compound  symmetry  system  functional  remark  substitution energy [eV]
chalcopyrite cadmium germanium phosphide  -  Ge-site Pb, 1 out of 8  HSE06  doubtful: it includes the strain energy of another functional's geometry  1.0
orthorhombic potassium plumbate  Cmc21, no. 36  Pb-site Sc, 1 out of 6  HSE06  -  -5.1